At the PBEsol ΔSCF on r2SCAN+rVV10 geometries level, a surface Hf atom (bonded to 6 O, and to Br of the adsorbate; 1.9 Å below the adsorbate-free surface's top heavy atom) beside reacted HBr (split into Br (on Hf) and H (on O)) on hydroxyl-covered m-HfO2(-111) with terminal OH at 2.3/nm², bridging OH at 2.3/nm² and H2O at 2.3/nm² (coverage 0.76 per nm²) (remark: its lab check passed, but had no case like this; its calibration, in a metal, may not carry over; other products may be lower; less sure for a transition metal in a compound) shows a core-level Hf 4f7/2 binding energy (from the vacuum level of the adsorbate-free surface, calibrated to one measured line) of 20.66 eV.